DFT results

| Formula | Functional | Remark | Valence band offset ΔEv (positive if lower in the substrate) [eV] | Conduction band offset ΔEc (positive if lower in the substrate) [eV] |
|---|---|---|---|---|
| Cmce BaSiN2(010)/I-42d CuInS2(110) heterojunction | r²SCAN+rVV10 with HSE06 band edges | - | 0.442 | 3.39 |
| Pmn21 Cu3AsS4(010)/Cmcm CaPtO3(010) heterojunction | r²SCAN+rVV10 with HSE06 band edges | - | 0.535 | -1.60 |
| I4/mmm Sr3Ti2O7(001)/I-4 Cu2ZnSnS4(001) heterojunction, coincidence cell 2 | r²SCAN+rVV10 with HSE06 band edges | - | -1.66 | 0.459 |
| Fm-3m CaO(100)/Pbam Ca2SnO4(101) heterojunction | r²SCAN+rVV10 with HSE06 band edges | - | 1.03 | 1.87 |
| P-3m1 La2O2Se(0001)/R-3c Al2O3(01-12) heterojunction, coincidence cell 2 | r²SCAN+rVV10 with HSE06 band edges | - | 1.97 | -2.97 |
| R-3m RbTmS2(10-14)/P63/mmc MoSe2(0001) heterojunction | r²SCAN+rVV10 with HSE06 band edges | 4f levels left out | -0.0189 | 1.76 |
| Pnnm OsSb2(110)/Ia-3 La2O3(110) heterojunction | r²SCAN+rVV10 with HSE06 band edges | - | 1.86 | -2.17 |
| R-3m RbTmO2(0001) on P63/mmc MoTe2(0001) | r²SCAN+rVV10 with HSE06 band edges | 4f levels left out | 0.0705 | 3.98 |
| Imma NiFe2O4(011) [spinel (111)]/P63/mmc WSe2(0001) heterojunction | r²SCAN+rVV10 with HSE06 band edges | - | -1.64 | -0.539 |
| I41/amd ScPO4(110)/I4/mcm KN3(101) heterojunction | r²SCAN+rVV10 with HSE06 band edges | - | -1.56 | -0.367 |
| Cmme Pb2OClF(010) on F-43m GaAs(100) | r²SCAN+rVV10 with HSE06 band edges | - | -1.68 | 0.346 |
| Cmc21 Zn2PN3(100)/Fd-3m Si(110) heterojunction | r²SCAN+rVV10 with HSE06 band edges | - | -1.91 | 1.19 |